First-principles data

We ran HSE03 on a (010)-oriented CuIr surface (C2/m, No. 12) (film 8.0 angstroms in thickness) (remark: doubtful: it includes the strain energy of another functional's geometry) and found that its E<sub>surf</sub> is 2.02 J/m2.

We ran r2SCAN on the (11-20) surface of RbIrTe2 (R-3m) (8.2 Å film) and found that its E<sub>surf</sub> is 0.55 J/m2.

We ran MS1 on a (100)-oriented SnCd<sub>2</sub>SiP<sub>4</sub> surface (I-4, No. 82) (film 5.8 angstroms in thickness) (remark: doubtful: it includes the strain energy of another functional's geometry) and found that its E<sub>surf</sub> is 0.72 J/m2.

When a (11-20)-oriented Co<sub>2</sub>Fe<sub>2</sub>Mn<sub>3</sub> surface (R3m, No. 160) (film 3.6 angstroms in thickness) is calculated with r2SCAN (remark: doubtful: it includes the strain energy of another functional's geometry), the E<sub>surf</sub> is 1.30 J/m2.

We ran MACE-MPA-0 (machine-learned potential) on the (100) surface of Fe4Co3 (I4/mmm) (7.0 Å film) and found that its E<sub>surf</sub> is 2.67 J/m2.

We ran PET-MAD-S 1.6 (machine-learned potential) on the (100) surface of ScAu8Ag2 (C2/m) (21.4 Å film) and found that its E<sub>surf</sub> is 1.02 J/m2.

When a (10-10)-oriented Pt<sub>2</sub>Nb<sub>3</sub>Ta<sub>3</sub> surface (R32, No. 155) (film 6.3 angstroms in thickness) is calculated with PBEsol, the E<sub>surf</sub> is 2.78 J/m2.

When a (110)-oriented LuYS<sub>3</sub> surface (Cmcm, No. 63) (film 7.1 angstroms in thickness) is calculated with r2SCAN+rVV10, the E<sub>surf</sub> is 1.20 J/m2.